Computed values

r2SCAN+U run on monoclinic K₃UBr₆ (P2₁/c) finished: net magnetization = 0.093 T
r2SCAN+U run on triclinic CuV₆O₁₅ (P1) finished: net magnetization = 0.044 T
r2SCAN run on monoclinic CaLa₃Co (C2/m) finished: net magnetization = 0.013 T, electron spin polarisation at ε_F = -24 %
r2SCAN run on orthorhombic La₆YMg₂ (Fmmm) finished: net magnetization = 0.053 T, electron spin polarisation at ε_F = -16 %
r2SCAN run on TiMnFe2 (P4/mmm) finished: net magnetization = 1.47 T, electron spin polarisation at ε_F = -78 %
r2SCAN run on cubic Laves phase NpRu₂ finished: net magnetization = 0.52 T, electron spin polarisation at ε_F = 45 %
r2SCAN+U+rVV10 run on monoclinic Ag₃MnI₂Cl₆ (C2/m) finished: net magnetization = 0.11 T, electron spin polarisation at ε_F = 25 %
r2SCAN run on rhombohedral Hf₃Co₈Ga (R3m) finished: net magnetization = 0.68 T, electron spin polarisation at ε_F = -57 %
r2SCAN+U run on trigonal KCoScF₆ (P312) finished: net magnetization = 0.24 T
r2SCAN run on orthorhombic Pd₁₄CuGe (Amm2) finished: net magnetization = 0.13 T, electron spin polarisation at ε_F = -39 %
r2SCAN+U run on MoSi2O6 (C2/c) finished: net magnetization = 0.21 T
r2SCAN run on MgHfZrZn (P4mm) finished: net magnetization = 0.022 T, electron spin polarisation at ε_F = 17 %